Relaxed structures from a DFT study of Al on Si's site next to F on O's site in Si2N2O (Cmc21)

They can include metastable forms, forms that only their symmetry keeps from distorting, and reference structures, such as a clean host or a free molecule. Many lattices were held, and may come from another functional. Learned potentials proposed many of the starting structures, and made any amorphous part.

A supercell with the defect (1 Al, 1 F, 32 N, 15 O and 31 Si atoms), relaxed in r2SCAN:
80
Lattice="8.8847 5.501 0 4.4423 -8.2515 4.8559 4.4423 2.7505 -9.7118" pbc="T T T"
Si 7.324 -0.832 -7.28
Si 6.01 1.91 -7.281
Si 11.756 1.914 -7.28
Si 10.454 4.665 -7.267
O 4.441 1.576 -7
O 8.892 4.338 -6.997
N 6.939 0.673 -6.529
N 10.814 0.688 -6.532
N 6.381 3.415 -6.517
N 11.41 3.439 -6.536
N 15.273 3.428 -6.531
N 10.807 6.193 -6.549
Si 6.025 -1.916 -4.857
Al 11.672 -1.929 -4.877
Si 7.313 0.84 -4.86
Si 10.435 0.851 -4.851
Si 16.231 0.853 -4.864
Si 5.999 3.574 -4.854
Si 11.769 3.585 -4.856
Si 10.45 6.328 -4.866
O 8.91 -4.321 -4.619
F 13.451 -1.548 -4.602
O 8.867 1.235 -4.63
O 13.34 3.922 -4.603
N 11.441 -3.525 -4.081
N 6.39 -3.434 -4.108
N 6.97 -0.681 -4.105
N 15.878 -0.672 -4.096
N 10.785 -0.61 -4.058
N 6.361 2.062 -4.099
N 11.389 2.084 -4.105
N 10.826 4.819 -4.114
Si 6.009 -3.574 -2.433
Si 11.753 -3.601 -2.424
Si 7.32 -0.83 -2.427
Si 10.445 -0.812 -2.416
Si 16.211 -0.82 -2.403
Si 6.005 1.905 -2.431
Si 11.752 1.919 -2.431
Si 10.468 4.674 -2.435
O 4.443 1.578 -2.17
O 13.326 1.574 -2.195
O 8.893 4.334 -2.185
O 8.878 -1.164 -2.126
N 6.95 -4.806 -1.682
N 6.36 -2.055 -1.689
N 11.386 -2.071 -1.683
N 1.948 0.68 -1.684
N 6.951 0.684 -1.672
N 10.822 0.693 -1.652
N 6.402 3.431 -1.678
N 11.394 3.431 -1.678
Si 7.305 -4.666 0
Si 2.864 -1.932 0
Si 5.993 -1.916 -0.013
Si 11.751 -1.924 -0.011
Si 1.6 0.808 0.004
Si 7.326 0.803 0
Si 10.46 0.829 0.013
Si 6.199 3.555 -0.008
O 4.429 -1.563 0.249
O 13.322 -1.593 0.25
O 8.876 -4.324 0.253
O 8.884 1.167 0.27
N 6.964 -6.203 0.716
N 6.349 -3.428 0.721
N 11.383 -3.437 0.748
N 1.895 -0.726 0.747
N 6.944 -0.692 0.753
N 10.818 -0.691 0.755
N 6.381 2.056 0.756
N 11.403 2.057 0.759
Si 7.313 -6.325 2.402
Si 6.02 -3.579 2.406
Si 11.774 -3.57 2.409
Si 10.456 -0.832 2.429
O 4.449 -3.909 2.688
O 8.887 -1.173 2.685
N 6.986 -4.802 3.066
N 11.395 -2.072 3.182

A supercell with the defect (1 Al, 1 F, 32 N, 15 O and 31 Si atoms), relaxed in HSE06:
80
Lattice="8.8847 5.501 0 4.4423 -8.2515 4.8559 4.4423 2.7505 -9.7118" pbc="T T T"
Si 7.32 -0.83 -7.278
Si 6.013 1.913 -7.28
Si 11.753 1.916 -7.279
Si 10.457 4.667 -7.266
O 4.442 1.596 -7.011
O 8.892 4.358 -7.013
N 6.926 0.67 -6.523
N 10.826 0.684 -6.527
N 6.394 3.411 -6.511
N 11.398 3.435 -6.531
N 15.284 3.424 -6.525
N 10.821 6.188 -6.544
Si 6.027 -1.918 -4.856
Al 11.661 -1.93 -4.876
Si 7.311 0.838 -4.858
Si 16.228 0.851 -4.863
Si 6.002 3.572 -4.852
Si 11.767 3.583 -4.855
Si 10.453 6.325 -4.866
Si 10.437 0.85 -4.849
O 8.909 -4.339 -4.632
F 13.455 -1.567 -4.614
O 8.867 1.216 -4.64
O 13.341 3.904 -4.613
N 11.425 -3.52 -4.075
N 6.401 -3.431 -4.103
N 6.958 -0.678 -4.1
N 15.868 -0.668 -4.091
N 10.798 -0.604 -4.051
N 6.373 2.066 -4.093
N 11.377 2.088 -4.101
N 10.838 4.823 -4.109
Si 6.011 -3.572 -2.432
Si 11.75 -3.598 -2.422
Si 7.317 -0.828 -2.426
Si 10.447 -0.809 -2.413
Si 16.21 -0.817 -2.402
Si 6.008 1.908 -2.429
Si 11.749 1.92 -2.43
Si 10.471 4.676 -2.434
O 4.444 1.598 -2.18
O 13.326 1.591 -2.206
O 8.894 4.353 -2.196
O 8.878 -1.146 -2.137
N 6.938 -4.81 -1.677
N 6.371 -2.059 -1.685
N 11.375 -2.074 -1.677
N 1.96 0.676 -1.679
N 6.939 0.68 -1.666
N 6.417 3.426 -1.673
N 11.381 3.427 -1.673
N 10.834 0.69 -1.646
Si 7.304 -4.668 0.002
Si 2.862 -1.934 0.001
Si 5.996 -1.918 -0.012
Si 11.749 -1.926 -0.009
Si 1.602 0.805 0.004
Si 7.324 0.801 0.001
Si 10.462 0.826 0.016
Si 6.203 3.554 -0.007
O 8.876 -4.342 0.243
O 4.429 -1.583 0.239
O 13.323 -1.611 0.239
O 8.885 1.147 0.261
N 6.953 -6.199 0.72
N 6.361 -3.424 0.725
N 11.372 -3.433 0.753
N 1.908 -0.722 0.752
N 6.932 -0.689 0.758
N 10.831 -0.688 0.76
N 6.396 2.059 0.761
N 11.39 2.061 0.764
Si 7.311 -6.323 2.402
Si 6.02 -3.576 2.406
Si 11.772 -3.567 2.41
Si 10.458 -0.831 2.43
O 4.447 -3.889 2.676
O 8.886 -1.155 2.672
N 6.97 -4.806 3.07
N 11.382 -2.076 3.187

A supercell with the defect (1 Al, 1 F, 32 N, 15 O and 31 Si atoms), relaxed in PBEsol:
80
Lattice="8.8847 5.501 0 4.4423 -8.2515 4.8559 4.4423 2.7505 -9.7118" pbc="T T T"
Si 7.331 -0.839 -7.282
Si 6.003 1.903 -7.285
Si 11.761 1.907 -7.283
Si 10.447 4.658 -7.268
O 4.441 1.536 -6.977
O 8.891 4.299 -6.969
N 10.786 6.197 -6.56
N 6.958 0.677 -6.539
N 10.795 0.69 -6.542
N 6.36 3.418 -6.528
N 11.429 3.442 -6.545
N 15.254 3.431 -6.539
Si 6.021 -1.909 -4.86
Al 11.679 -1.925 -4.883
Si 7.319 0.847 -4.863
Si 10.429 0.856 -4.855
Si 16.24 0.862 -4.867
Si 5.992 3.58 -4.857
Si 11.775 3.59 -4.859
Si 10.443 6.333 -4.87
O 8.915 -4.279 -4.598
F 13.451 -1.503 -4.579
O 8.867 1.275 -4.61
O 13.341 3.958 -4.58
N 11.47 -3.531 -4.093
N 6.374 -3.435 -4.116
N 6.989 -0.682 -4.114
N 15.9 -0.672 -4.104
N 10.767 -0.615 -4.068
N 6.342 2.06 -4.108
N 11.408 2.079 -4.115
N 10.807 4.815 -4.124
Si 6.005 -3.579 -2.436
Si 11.758 -3.607 -2.426
Si 7.324 -0.834 -2.429
Si 10.438 -0.819 -2.418
Si 16.217 -0.825 -2.405
Si 6 1.899 -2.433
Si 11.756 1.911 -2.435
Si 10.463 4.667 -2.439
O 4.443 1.536 -2.153
O 13.327 1.534 -2.177
O 8.893 4.295 -2.165
O 8.877 -1.202 -2.104
N 6.97 -4.801 -1.69
N 11.403 -2.068 -1.693
N 6.339 -2.05 -1.699
N 1.93 0.683 -1.694
N 6.97 0.689 -1.68
N 10.802 0.696 -1.661
N 6.381 3.435 -1.688
N 11.412 3.433 -1.688
Si 7.309 -4.66 -0.001
Si 2.868 -1.926 -0.004
Si 5.986 -1.909 -0.016
Si 11.754 -1.918 -0.014
Si 1.599 0.814 0
Si 7.329 0.811 -0.001
Si 10.453 0.835 0.012
Si 6.192 3.562 -0.011
O 8.874 -4.286 0.276
O 13.321 -1.557 0.272
O 4.427 -1.524 0.272
O 8.883 1.206 0.294
N 6.982 -6.207 0.704
N 6.327 -3.431 0.711
N 11.399 -3.44 0.739
N 1.872 -0.731 0.736
N 6.961 -0.696 0.745
N 10.798 -0.694 0.746
N 6.358 2.052 0.748
N 11.423 2.053 0.749
Si 7.32 -6.333 2.396
Si 6.015 -3.585 2.403
Si 11.779 -3.575 2.406
Si 10.451 -0.839 2.427
O 4.45 -3.95 2.712
O 8.887 -1.211 2.706
N 7.011 -4.797 3.054
N 11.414 -2.068 3.173

A supercell with the defect (1 Al, 1 F, 32 N, 15 O and 31 Si atoms), relaxed in RPBE:
80
Lattice="8.8847 5.501 0 4.4423 -8.2515 4.8559 4.4423 2.7505 -9.7118" pbc="T T T"
Si 7.338 -0.849 -7.283
Si 5.997 1.892 -7.286
Si 11.766 1.898 -7.283
Si 10.441 4.65 -7.269
O 4.441 1.483 -6.958
O 8.892 4.248 -6.951
N 11.455 3.447 -6.554
N 10.76 6.203 -6.569
N 6.986 0.681 -6.548
N 10.77 0.694 -6.55
N 6.333 3.423 -6.538
N 15.229 3.435 -6.548
Si 6.016 -1.9 -4.861
Al 11.679 -1.918 -4.883
Si 7.325 0.858 -4.863
Si 10.421 0.866 -4.855
Si 16.248 0.871 -4.868
Si 5.986 3.59 -4.859
Si 11.782 3.6 -4.86
Si 10.437 6.343 -4.872
O 8.916 -4.225 -4.582
F 13.451 -1.442 -4.558
O 8.866 1.328 -4.594
O 13.342 4.009 -4.564
N 11.499 -3.538 -4.103
N 7.014 -0.686 -4.122
N 15.931 -0.677 -4.112
N 10.733 -0.621 -4.078
N 6.317 2.056 -4.117
N 11.433 2.074 -4.124
N 15.234 2.06 -4.126
N 10.782 4.812 -4.133
Si 5.998 -3.589 -2.438
Si 11.765 -3.617 -2.429
Si 7.329 -0.844 -2.43
Si 10.429 -0.828 -2.42
Si 16.224 -0.835 -2.405
Si 5.992 1.891 -2.434
Si 11.762 1.902 -2.436
Si 10.458 4.658 -2.44
O 13.326 1.481 -2.162
O 8.893 4.244 -2.152
O 8.875 -1.254 -2.087
O 4.442 1.486 -2.138
N 6.996 -4.797 -1.699
N 11.429 -2.063 -1.705
N 6.311 -2.046 -1.708
N 1.903 0.688 -1.702
N 6.995 0.693 -1.689
N 10.776 0.701 -1.67
N 6.355 3.44 -1.695
N 11.439 3.438 -1.696
Si 7.315 -4.651 -0.003
Si 2.873 -1.917 -0.004
Si 5.979 -1.9 -0.016
Si 11.76 -1.909 -0.017
Si 1.593 0.822 0
Si 7.334 0.82 -0.002
Si 10.447 0.844 0.011
Si 6.188 3.571 -0.012
O 8.874 -4.235 0.291
O 4.426 -1.475 0.289
O 13.32 -1.505 0.286
O 8.881 1.255 0.31
N 7.006 -6.211 0.696
N 6.301 -3.436 0.703
N 11.424 -3.444 0.729
N 1.845 -0.736 0.728
N 6.985 -0.7 0.736
N 10.772 -0.699 0.737
N 6.331 2.05 0.739
N 11.448 2.048 0.741
Si 7.325 -6.34 2.395
Si 6.01 -3.595 2.402
Si 11.785 -3.585 2.404
Si 10.445 -0.849 2.425
O 4.451 -4.003 2.727
O 8.887 -1.262 2.723
N 7.04 -4.791 3.045
N 11.441 -2.064 3.164
